Computed values

formula & space group & theory & formation energy [eV per atom] \\
\hline
BeAl₁₅Hf₇AsO₄₀ & No. 1 & r2SCAN0 & -3.31 \\